According to r2SCAN meta-GGA, a vacancy–N defect pair (V(O)–N(O)) in m-HfO2 (on the O site with 4 Hf neighbours at a mean 2.20 Å and the O site with 3 Hf neighbours at a mean 2.08 Å, net spin 1 μB at charge +2 and 0 μB at charge +1, in a metastable form at charge +2) (remark: one charge is never the lowest (negative U); such values missed their lab check) has an effective phonon energy (charge +2, along the +2/+1 configuration coordinate) of 22 meV, a relaxation energy (charge +1, from the geometry of charge +2) of 1.15 eV, a Huang Rhys factor (charge +1, from the geometry of charge +2) of 37, an effective phonon energy (charge +1, along the +2/+1 configuration coordinate) of 26 meV and an emission width at 0 K (electron capture at charge +2) of 0.51 eV. At the RPBE//r2SCAN+rVV10 level, the reaction O-H* + SiHMe(OEt)2 → O-SiHMe(OEt)* + EtOH (first ligand exchange) on (101)-oriented alpha-cristobalite SiO2 with a silanol number of 4.9 OH/nm2 (all single silanols) (1.63 nm² cell) (remark: r2SCAN+rVV10 missed its lab check on barriers) shows an activation barrier (from the adsorbed state) of 1.24 eV, a transition-state energy (relative to the separated reactants) of 1.34 eV, a reverse barrier (from the adsorbed products) of 1.34 eV and an overall barrier (largest rise from any state to a later one, desorption included) of 1.34 eV.